Computed values

According to r²SCAN+U shifted to the HSE06 gap, rhombohedral La3MoO6 (R-3, #148) has a refractive index at 589 nm (across c) of 2.19 and a refractive index at 589 nm (along c) of 2.16. At the r²SCAN+rVV10 shifted to the HSE06 gap level, monoclinic C4H4O4N2 (P21/c, #14) shows a refractive index at 589 nm (at 30° from a) of 1.55, a refractive index at 589 nm (along b) of 1.99 and a refractive index at 589 nm (at 41° from c) of 2.87. At the r²SCAN+rVV10 shifted to the HSE06 gap level, Cs2GeTeS2 (C2/m) shows a refractive index at 589 nm (along b) of 2.02, a refractive index at 589 nm (at 45° from a) of 2.17 and a refractive index at 589 nm (at 10° from c) of 2.38. At the r²SCAN shifted to the HSE06 gap+SOC level, monoclinic Li3YBi2Se6 (C2/m, #12) shows a refractive index at 589 nm (perpendicular to the ab plane) of 3.78, a refractive index at 589 nm (along a) of 4.38 and a refractive index at 589 nm (along b) of 4.45. At the r²SCAN+rVV10 shifted to the HSE06 gap level, monoclinic C12H11N3 (P21, #4) shows a refractive index at 589 nm (nearly perpendicular to the ab plane) of 1.92, a refractive index at 589 nm (at 4° from a) of 2.09 and a refractive index at 589 nm (along b) of 2.22. At the r²SCAN shifted to the HSE06 gap level, monoclinic Ce(AsO4)Cl (C2/m, #12) shows a refractive index at 589 nm (along b) of 2.10, a refractive index at 589 nm (at 4° from c) of 2.31 and a refractive index at 589 nm (nearly perpendicular to the bc plane) of 2.49. According to r²SCAN shifted to the HSE06 gap, tetragonal EuMnSbF (P4/nmm, #129) has a refractive index at 589 nm (across c) of 2.89 and a refractive index at 589 nm (along c) of 2.90. At the r²SCAN+rVV10 shifted to the HSE06 gap level, triclinic C4H6ON2S2 (P-1, #2) shows a refractive index at 589 nm (at 39° from c) of 1.59, a refractive index at 589 nm (at 55° from c) of 1.88 and a refractive index at 589 nm (at 30° from b) of 2.17. At the r²SCAN shifted to the HSE06 gap level, orthorhombic Mg3Nb2O8 (Cmce, #64) shows a refractive index at 589 nm (along a) of 1.95, a refractive index at 589 nm (along b) of 1.91 and a refractive index at 589 nm (along c) of 1.94. According to r²SCAN+rVV10 shifted to the HSE06 gap, triclinic C24H34CoN2O10 (P-1, #2) has a refractive index at 589 nm (at 41° from a) of 1.53, a refractive index at 589 nm (at 36° from b) of 1.66 and a refractive index at 589 nm (at 46° from c) of 1.69. At the r²SCAN+rVV10 shifted to the HSE06 gap level, orthorhombic RbCeNiS3 (Cmcm, #63) shows a refractive index at 589 nm (along a) of 3.71, a refractive index at 589 nm (along b) of 2.50 and a refractive index at 589 nm (along c) of 3.22. According to r²SCAN+rVV10 shifted to the HSE06 gap, rhombohedral Hg3In2S6 (R3, #146) has a refractive index at 589 nm (across c) of 2.69 and a refractive index at 589 nm (along c) of 2.88. According to r²SCAN shifted to the HSE06 gap, monoclinic LiCr5Se8 (Cm, #8) has a refractive index at 589 nm (at 19° from c) of 3.11, a refractive index at 589 nm (along b) of 3.42 and a refractive index at 589 nm (at 35° from a) of 3.58. At the r²SCAN+U shifted to the HSE06 gap level, Ba3Fe2O8 (C2/m) shows a refractive index at 589 nm (at 9° from c) of 2.42, a refractive index at 589 nm (along b) of 2.47 and a refractive index at 589 nm (nearly perpendicular to the bc plane) of 2.98. According to r²SCAN+rVV10 shifted to the HSE06 gap, Cs4Pm3TmS8 (R-3m) has a refractive index at 589 nm (across c) of 2.32 and a refractive index at 589 nm (along c) of 2.23. According to r²SCAN+rVV10 shifted to the HSE06 gap, rhombohedral HgAs (R-3m, #166) has a refractive index at 589 nm (across c) of 4.24 and a refractive index at 589 nm (along c) of 4.17. At the r²SCAN+rVV10 shifted to the HSE06 gap level, monoclinic Cs3YSc2Se6 (C2/m, #12) shows a refractive index at 589 nm (perpendicular to the ab plane) of 2.45, a refractive index at 589 nm (along b) of 2.60 and a refractive index at 589 nm (along a) of 2.60. At the r²SCAN+rVV10 shifted to the HSE06 gap level, BiInSnBr6 (P-31c) shows a refractive index at 589 nm (across c) of 2.50 and a refractive index at 589 nm (along c) of 2.63. According to r²SCAN+rVV10 shifted to the HSE06 gap, triclinic C14H14Cu2I2N4 (P-1, #2) has a refractive index at 589 nm (at 50° from c) of 1.86, a refractive index at 589 nm (at 57° from a) of 2.14 and a refractive index at 589 nm (at 36° from b) of 2.35. At the r²SCAN+rVV10 shifted to the HSE06 gap level, monoclinic CeTe4Br6 (C2/m, #12) shows a refractive index at 589 nm (along b) of 2.34, a refractive index at 589 nm (nearly perpendicular to the ab plane) of 2.24 and a refractive index at 589 nm (at 4° from a) of 2.67. According to r²SCAN+U shifted to the HSE06 gap, orthorhombic TbNi(SO4)(OH)3 (Pnma, #62) has a refractive index at 589 nm (along a) of 1.72, a refractive index at 589 nm (along b) of 1.70 and a refractive index at 589 nm (along c) of 1.71. At the r²SCAN shifted to the HSE06 gap+SOC level, orthorhombic K2NaNpO5 (Immm, #71) shows a refractive index at 589 nm (along a) of 1.88, a refractive index at 589 nm (along b) of 1.88 and a refractive index at 589 nm (along c) of 1.89. At the r²SCAN shifted to the HSE06 gap level, rhombohedral Na2PbUO6 (R3, #146) shows a refractive index at 589 nm (across c) of 2.25 and a refractive index at 589 nm (along c) of 2.24. At the r²SCAN+rVV10 shifted to the HSE06 gap level, C5H11CuN3O3 (P-1) shows a refractive index at 589 nm (at 30° from a) of 1.50, a refractive index at 589 nm (at 34° from b) of 1.71 and a refractive index at 589 nm (at 36° from c) of 1.80. According to r²SCAN shifted to the HSE06 gap, TiP4O12 (C2/c) has a refractive index at 589 nm (at 47° from c) of 1.71, a refractive index at 589 nm (along b) of 1.73 and a refractive index at 589 nm (at 20° from a) of 1.84. According to r²SCAN shifted to the HSE06 gap, triclinic Rb3CuO3 (P-1, #2) has a refractive index at 589 nm (at 39° from a) of 1.73, a refractive index at 589 nm (nearly perpendicular to the ab plane) of 2.07 and a refractive index at 589 nm (at 42° from b) of 2.45. At the r²SCAN shifted to the HSE06 gap level, rhombohedral K4In3RuO8 (R-3m, #166) shows a refractive index at 589 nm (across c) of 2.08 and a refractive index at 589 nm (along c) of 1.89. At the r²SCAN+U+rVV10 shifted to the HSE06 gap level, orthorhombic CoWTeO6 (P21212, #18) shows a refractive index at 589 nm (along a) of 2.25, a refractive index at 589 nm (along b) of 2.30 and a refractive index at 589 nm (along c) of 2.11. According to r²SCAN+rVV10 shifted to the HSE06 gap, triclinic Nb(PF6)F4 (P-1, #2) has a refractive index at 589 nm (at 40° from b) of 1.48, a refractive index at 589 nm (at 5° from a) of 1.49 and a refractive index at 589 nm (at 41° from c) of 1.52. At the r²SCAN shifted to the HSE06 gap level, trigonal K2ZrV2O8 (P-3, #147) shows a refractive index at 589 nm (across c) of 1.84 and a refractive index at 589 nm (along c) of 1.88. At the r²SCAN shifted to the HSE06 gap level, orthorhombic RhPO4 (Imma, #74) shows a refractive index at 589 nm (along a) of 2.06, a refractive index at 589 nm (along b) of 2.11 and a refractive index at 589 nm (along c) of 2.09. At the r²SCAN shifted to the HSE06 gap level, SrLaMgRuO6 (Pc) shows a refractive index at 589 nm (at 54° from c) of 2.40, a refractive index at 589 nm (at 19° from a) of 2.42 and a refractive index at 589 nm (along b) of 2.43.